Simulation summary

Task: estimate the r²SCAN with spin-orbit coupling, ΔSCF scaled to measurement result for Lu₂SrO₄ [Fd3̄m, No. 227] (ion: Sb3+).
Answer: energy of Sb³⁺'s A band in absorption 3.66 eV and energy of Sb³⁺'s emission 1.10 eV